compound	symmetry	theory	effective mass of electrons [mₑ]	measured
monoclinic K3PmY2Se6	C2/m, no. 12	r²SCAN+rVV10	0.54	-
orthorhombic Na2CuAlF7	Imma, no. 74	r2SCAN	10.00	-
RuAsSe	P21/c	r2SCAN	1.60	-
triclinic Li4Ge5O12	P-1, no. 2	r2SCAN	0.45	-
trigonal lithium hexafluorogermanate (Li2GeF6)	P321, no. 150	r2SCAN	0.84	-
cubic ScVF6	Fm-3m, no. 225	r²SCAN+U	12.00	-
rhombohedral Rb2KVI6	R-3, no. 148	r²SCAN+U+rVV10	13.00	-
monoclinic SrPH	P21/m, no. 11	r2SCAN	0.43	-
cubic AgAlCr4Se8	F-43m, no. 216	r2SCAN	0.47	-
corundum-type In2O3	R-3c	r2SCAN	0.20	In2O3 (cubic, Ia-3): electron mass = 0.3 m_e
monoclinic C9H11FN2O5	P21, no. 4	r²SCAN+rVV10	6.10	-
triclinic NaGd(SeO4)2	P-1, no. 2	r2SCAN	5.20	-
Na2Li2P2S6	C2/m	r2SCAN	0.54	-
trigonal Ba3La2Ti2Nb2O15	P-3m1, no. 164	r2SCAN	1.90	-
monoclinic TlRhF4	C2/c, no. 15	r2SCAN	3.20	-
trigonal Li2CdO2	P-3m1, no. 164	r2SCAN	0.43	-
AgScHfS4	Imma	r2SCAN	0.43	-
tetragonal potassium tetrasulfide (KS2)	I-42d, no. 122	r²SCAN+rVV10	4.80	-
trigonal CsNaZrCl6	P-31c, no. 163	r²SCAN+rVV10	15.00	-
tetragonal SrPbSe2	P4/mmm, no. 123	r²SCAN+rVV10	0.18	-
rhombohedral HgCd4Se5	R3m, no. 160	r²SCAN+rVV10	0.07	-
Al2S3	R-3c	r2SCAN	0.49	-
C12H10MnN4O10	C2/c	r²SCAN+rVV10	10.00	-
rhombohedral Cs3Tl3CaCl8	R-3m, no. 166	r²SCAN+rVV10	0.74	-